Computed values

Within PW91, Hf3Zr2N5 (Immm) (remark: doubtful: it includes the strain energy of another functional's geometry) is found to have a formation energy per atom of -1.8 eV per atom. Ge3Si7 (Imm2) was studied in rVV10 (remark: doubtful: it includes the strain energy of another functional's geometry), where its formation energy per atom equals 0.0 eV per atom. CsCd4P3 (R-3m) was studied in DFT (LDA), where its formation energy per atom equals -0.2 eV per atom. Within MACE-MPA-0 (machine-learned potential), KLaBiTaO6 (P4mm) is found to have a formation energy per atom of -2.6 eV per atom. Within PBE+D3(BJ), AgBiCl4 (C2/m) is found to have a formation energy per atom of -0.9 eV per atom. Within DFT (LDA), PtMoSe4 (P2/m) (remark: doubtful: it includes the strain energy of another functional's geometry) is found to have a formation energy per atom of -0.3 eV per atom. Within DFT (LDA), TaWN2 (P-6m2) (remark: doubtful: it includes the strain energy of another functional's geometry) is found to have a formation energy per atom of -1.0 eV per atom. Within DFT-PBEsol, ordered HgS0.5Se0.5 (Cm) is found to have a formation energy per atom of -0.2 eV per atom. BaPbSn2Se6 (P4/mmm) was studied in SevenNet-l3i5 (machine-learned potential), where its formation energy per atom equals -0.5 eV per atom. SnPbSSe (R3m) was studied in MACE-MPA-0 (machine-learned potential), where its formation energy per atom equals -0.5 eV per atom. SrPbZr2S6 (Pmm2) was studied in PET-MAD-S 1.6 (machine-learned potential), where its formation energy per atom equals -1.6 eV per atom. Within SevenNet-0 (machine-learned potential), CdSnO2 (P4/nmm) (remark: doubtful: it includes the strain energy of another functional's geometry) is found to have a formation energy per atom of -1.0 eV per atom. Within DFT (LDA), C3Si5 (Pm) (remark: doubtful: it includes the strain energy of another functional's geometry) is found to have a formation energy per atom of 0.3 eV per atom. Ga2PN (P-4m2) was studied in DFT-PBE, where its formation energy per atom equals -0.2 eV per atom. PtPdNi2 (C2/m) was studied in MACE-MPA-0 (machine-learned potential), where its formation energy per atom equals 0.0 eV per atom. Within MACE-MPA-0+D3(BJ) (machine-learned potential), ordered AlTe0.5Se0.5 (R3m) is found to have a formation energy per atom of -0.5 eV per atom.